First-principles data

| crystal | symmetry | method | remark | formation energy [eV per atom] |
|---|---|---|---|---|
| GaAl2AsBi2 | P3m1 | GGA-PBEsol | - | 0.0 |
| Ag4Co | I4/m | AM05 | doubtful: it includes the strain energy of another functional's geometry | 0.3 |
| SbSO3F | P21/m | HSE | - | -1.4 |
| BaZr2As2 | I4/mmm | HSE | - | -1.1 |